crystal & space group & theory & remark & result \\
\hline
InAl$_5$P$_4$As$_2$ & P3m1 & LDA & - & directionally averaged hole effective mass (harmonic mean) 0.284 mₑ \\
Li$_2$GaAlSe$_4$ & I$\bar{4}$2m & rMS-RPBEl & doubtful & directionally averaged hole effective mass (harmonic mean) 1.171 mₑ \\
Li2BaSrSb2 & P-3m1 & r²SCAN & - & directionally averaged hole effective mass (harmonic mean) 0.236 mₑ \\
KGaSnSeS$_3$ & P1 & r²SCAN & - & directionally averaged hole effective mass (harmonic mean) 1.064 mₑ \\
Ba$_4$SrAu$_2$S$_4$O$_4$ & Immm & r²SCAN & doubtful & directionally averaged hole effective mass (harmonic mean) 0.812 mₑ \\
Ca$_2$AlBiO$_6$ & I4/m & GGA-PBEsol & doubtful & directionally averaged hole effective mass (harmonic mean) 1.897 mₑ \\
Si$_3$CO$_8$ & C2 & GGA-PBEsol & doubtful & directionally averaged hole effective mass (harmonic mean) 5.606 mₑ \\
SnSi$_5$N$_8$ & Pm & r²SCAN & - & directionally averaged hole effective mass (harmonic mean) 1.219 mₑ; highest Γ-point phonon frequency of the simulation cell 1109 1/cm; excess enthalpy over a mechanical mixture of P63/m Si$_3$N$_4$ and P63/m Sn$_3$N$_4$ 98.23 meV atom⁻¹ \\
BePbS$_2$ & Pmc2$_1$ & PBEsol+U & doubtful & directionally averaged hole effective mass (harmonic mean) 0.714 mₑ \\
Ca2AlAsO6 & Fm-3m & LDA & - & directionally averaged hole effective mass (harmonic mean) 0.891 mₑ \\
NaSbTe$_2$ & P4mm & BEEF-vdW & doubtful: the gap is so narrow that the bands may be inverted & directionally averaged hole effective mass (harmonic mean) 0.378 mₑ \\
Sr$_2$Li$_2$AsPO$_8$ & Amm2 & r²SCAN & - & directionally averaged hole effective mass (harmonic mean) 2.708 mₑ \\
ZnScAlSe$_3$Te & P1 & r²SCAN & - & directionally averaged hole effective mass (harmonic mean) 0.963 mₑ \\
Hg$_2$Zn$_3$S$_5$ & R3m & LDA & - & directionally averaged hole effective mass (harmonic mean) 0.233 mₑ \\
Na5AuO2Te & P4/mmm & TASK & - & directionally averaged hole effective mass (harmonic mean) 1.059 mₑ \\
VNbO$_5$ & P4/nmm & r²SCAN+D3(BJ) & - & directionally averaged hole effective mass (harmonic mean) 2.410 mₑ \\
CaGe3S4 & Pm & rVV10 & - & directionally averaged hole effective mass (harmonic mean) 0.241 mₑ; Voigt–Reuss–Hill shear modulus 23.26 GPa; Hill Young's modulus E$_H$ 59.48 GPa; Voigt-Reuss-Hill Poisson ratio ν$_{VRH}$ 0.278; longitudinal sound velocity v$_l$ (polycrystalline) 4.607 km s⁻¹ \\
GeSn$_2$Te$_2$Se & C2 & HSE & doubtful & directionally averaged hole effective mass (harmonic mean) 0.098 mₑ \\
CsSnTe$_3$ & P$\bar{1}$ & TASK & doubtful & directionally averaged hole effective mass (harmonic mean) 0.812 mₑ \\
In$_4$GaAsP$_4$ & Imm2 & GGA-PBEsol & - & directionally averaged hole effective mass (harmonic mean) 0.109 mₑ; Voigt–Reuss–Hill shear modulus 33.43 GPa; Hill Young's modulus E$_H$ 86.01 GPa; Voigt-Reuss-Hill Poisson ratio ν$_{VRH}$ 0.286; empirically predicted hardness H$_V$ 5.049 GPa \\
CaHgSe2 & R-3m & r²SCAN & - & directionally averaged hole effective mass (harmonic mean) 0.409 mₑ \\
Al$_2$SSe$_2$ & C2/m & r²SCAN+D4 & - & directionally averaged hole effective mass (harmonic mean) 1.020 mₑ \\
HfSiC$_2$ & R3m & SCAN+rVV10 & doubtful & directionally averaged hole effective mass (harmonic mean) 1.069 mₑ \\
Bi$_4$S$_4$I$_3$Cl & P3m1 & HSE06+D3(BJ) & doubtful & directionally averaged hole effective mass (harmonic mean) 0.552 mₑ \\